## Re migration along the fcc Rh Σ11 (113)[1-10] symmetric tilt GB
RPBE results
remark: the same calculation in r2SCAN missed its lab check; not relaxed in its magnetic state
change in diffusion activation energy from bulk to boundary (direction of lowest activation energy): -1.56 eV
difference between grain-boundary and bulk activation energies plus segregation energy (lowest-barrier direction): -1.57 eV